First-principles data

Task: estimate the DFT (r2SCAN) result for LiYCu2P2 (P-3m1).
Answer: absorption of a small sphere in water (400 to 700 nm) 12 μm²/μm³ and absorption of a small sphere in water (700 to 1350 nm) 3.3 μm²/μm³

Task: estimate the DFT (r2SCAN) result for CaPt4Sn (F-43m).
Answer: absorption of a small sphere in water (400 to 700 nm) 13 μm²/μm³ and absorption of a small sphere in water (700 to 1350 nm) 3.9 μm²/μm³

Task: estimate the DFT (r2SCAN) result for Sc5Sn3 (P63/mcm).
Answer: absorption of a small sphere in water (400 to 700 nm) 19 μm²/μm³ and absorption of a small sphere in water (700 to 1350 nm) 4.1 μm²/μm³

Q: What does DFT (r2SCAN) give for Y2PdGa2 (C2/m)?
A: The absorption of a small sphere in water (400 to 700 nm) is 25 μm²/μm³ and the absorption of a small sphere in water (700 to 1350 nm) is 5.7 μm²/μm³.

Q: What does DFT (r2SCAN) give for Ti3CoBe8 (R3m)?
A: The absorption of a small sphere in water (400 to 700 nm) is 12 μm²/μm³ and the absorption of a small sphere in water (700 to 1350 nm) is 3.9 μm²/μm³.

Task: estimate the r2SCAN+rVV10 result for BaAu2AsSe4 (I222).
Answer: absorption of a small sphere in water (400 to 700 nm) 11 μm²/μm³ and absorption of a small sphere in water (700 to 1350 nm) 2.8 μm²/μm³

Q: What does DFT (r2SCAN) give for NbMoFe4 (F-43m)?
A: The absorption of a small sphere in water (400 to 700 nm) is 10 μm²/μm³ and the absorption of a small sphere in water (700 to 1350 nm) is 3.7 μm²/μm³.

Task: estimate the DFT (r2SCAN) result for SrCa2Cu2Ge2 (R-3m).
Answer: absorption of a small sphere in water (400 to 700 nm) 13 μm²/μm³ and absorption of a small sphere in water (700 to 1350 nm) 3.6 μm²/μm³

Q: What does DFT (r2SCAN) give for Sc4Rh2Pd (R-3m)?
A: The absorption of a small sphere in water (400 to 700 nm) is 20 μm²/μm³ and the absorption of a small sphere in water (700 to 1350 nm) is 5.7 μm²/μm³.

Task: estimate the DFT (r2SCAN) result for Pd (I4/mmm).
Answer: absorption of a small sphere in water (400 to 700 nm) 17 μm²/μm³ and absorption of a small sphere in water (700 to 1350 nm) 2.5 μm²/μm³

Task: estimate the DFT (r2SCAN) result for HfPtGa (P-62m).
Answer: absorption of a small sphere in water (400 to 700 nm) 11 μm²/μm³ and absorption of a small sphere in water (700 to 1350 nm) 4.3 μm²/μm³

Task: estimate the DFT (r2SCAN) result for Ca2MgAu2 (P4/mbm).
Answer: absorption of a small sphere in water (400 to 700 nm) 39 μm²/μm³ and absorption of a small sphere in water (700 to 1350 nm) 4.8 μm²/μm³

Task: estimate the DFT (r2SCAN) result for Mn2Co2NiRhAl2 (P-4m2).
Answer: absorption of a small sphere in water (400 to 700 nm) 12 μm²/μm³ and absorption of a small sphere in water (700 to 1350 nm) 5.8 μm²/μm³

Task: estimate the DFT (r2SCAN) result for VWIr3 (P-1).
Answer: absorption of a small sphere in water (400 to 700 nm) 8.0 μm²/μm³ and absorption of a small sphere in water (700 to 1350 nm) 3.1 μm²/μm³

Task: estimate the DFT (r2SCAN) result for Sc5CCl8 (C2/m).
Answer: absorption of a small sphere in water (400 to 700 nm) 14 μm²/μm³ and absorption of a small sphere in water (700 to 1350 nm) 13 μm²/μm³

Task: estimate the DFT (r2SCAN) result for Mg2Zn (I4/mcm).
Answer: absorption of a small sphere in water (400 to 700 nm) 7.1 μm²/μm³ and absorption of a small sphere in water (700 to 1350 nm) 1.6 μm²/μm³